{"formula": "SiO2 on biaxially strained Si0.75Ge0.25(001) (in-plane lattice constant of Si)", "case": "Si dangling bond (backed by two Si and one Ge, a model of the Pb1 centre) near the interface, 1.0 Å into the Si0.75Ge0.25 from interface 1, total charge 0, reaction: Si-H + H′2 → Si-H′ + HH′", "xc": "HISS", "remark": "one path at one site in one model; the same calculation in HSE06 missed its lab check", "E(initial) w.r.t. isolated passivated site (q = 0) + gas-phase H2 [eV]": 0.12, "ΔE_TS relative to a lone neutral passivated DB and H2 gas [eV]": 2.93, "final-state energy relative to the isolated neutral passivated site and gas-phase H2 [eV]": 0.01}